First-principles data

According to DFT-PBEsol, TiZrB4 (P6/mmm) has a DOS near E_F (about ±0.4 eV) of 0.126 states/eV per atom.
According to rev-vdW-DF2, Co6VMn2Ge3 (Immm) (remark: doubtful: it includes the strain energy of another functional's geometry) has an E_f of -0.2 eV per atom.
According to r2SCAN+SOC, a thin (100)-oriented layer of ScLa2Ge2 (~8 Å thick, indexed on the ordered crystal's axes, outermost La replaced by Ce) has a workfunction of 2.8 eV.
According to DFT-PBEsol, neutral Zr on the vanadium site in V2Zr3C5 (C2/m) (30-site supercell, all Δμ = 0 relative to the elemental phases) has a defect formation enthalpy ΔH_f of -0.9 eV.
According to DFT-PBEsol, a neutral H interstitial in Zn2STe (Cm) (36-atom cell) has a maximum displacement of a host atom from its unrelaxed position of 0.698 Å.
According to vdW-DF3-opt2, an isolated sheet of PtSnTiSe6 (P312) (1L) (remark: doubtful: it includes the strain energy of another functional's geometry) has an E_f of -0.5 eV per atom.
According to DFT-PBEsol, Ga7NiSb8 (P-4m2) (far pair) (remark: doubtful) has a pair binding energy (negative = bound) of -0.103 eV.
At the DFT-PBEsol level, RhGeO4 (Cmmm) shows a DOS near E_F (about ±0.2 eV) of 0.480 states/eV per atom, a G_H of 109.4 GPa, a VRH Young's modulus of 285.9 GPa, a ν_H of 0.307, a polycrystalline longitudinal elastic wave velocity v_l of 7.660 km/s and a transverse elastic wave velocity in the polycrystal of 4.045 km/s.
At the TASK level, Al3In3As4Sb2 (C222) shows a calculated widest gap in the density of states around E_F of 1.615 eV and a calculated energy separation between the highest filled and lowest empty states of 1.615 eV.
According to hybrid DFT (HSE06), the (110) surface plane of AlRu4Ti5 (P4/mmm) (6.5 Å thick film) has a workfunction of 4.6 eV.
According to SOGGA, AlCoGe (P4/nmm) has a DOS near E_F (about ±0.2 eV) of 0.431 states/eV per atom, a spin polarisation of the electronic states near the Fermi level of 25.12 % and a maximum local spin moment of 0.464 μ_B.
According to PET-OMat-S (machine-learned potential), GaFe12Ge3 (Imm2) has a bulk modulus B_0 of 123 GPa.